DFT results

According to HSE06+D3(BJ), ordered AlTe0.25S0.75 in Cm, No. 8 (remark: doubtful) has a hole mass (harmonic mean over directions) of 0.397 m_e. At the DFT (PBEsol) level, KNaI2Cl4 in P-1 (remark: doubtful) shows a hole mass (harmonic mean over directions) of 1.778 m_e.